Formula	Symmetry	Case	Theory	Remark	Magnetization M [μB/atom]
tetragonal Mn3AuN	P-4m2	-	AM05	-	0.0
cubic MoNi2	Fd-3m	cell parameters taken from NbNi2	WC	-	0.0
XA-type Mn2FeAl	-	cell parameters taken from Mn2FeGa	PBEsol	doubtful	0.3
trigonal Ti2V4CN5	P3m1	cell parameters taken from Ti2W4CN5	PBEsol	-	0.2
monoclinic CaFeS2O8	C2/m	-	AM05	-	0.3
tetragonal MnRu3Sn8	P422	-	MS2	-	0.3
tetragonal MgTaCo2	P4/mmm	biaxially strained by +0.8% in the (001) plane	MS-B86bl	-	0.3
Nb5Fe	P4/mmm	+0.8% biaxial strain in the (001) plane	TASK	-	0.1
tetragonal AgMn2InTe4	I-42m	biaxially strained by -1.5% in the (001) plane	PBEsol	-	0.0
AcCuSeO6	P312	-	PBEsol	doubtful: two programs disagree under PBEsol	0.2
Cu7Co	Fm-3m	on the lattice of Rh7Co	r2SCAN	-	0.2
orthorhombic NbTaCo	Imma	cell parameters taken from NbTaV	LDA	-	0.0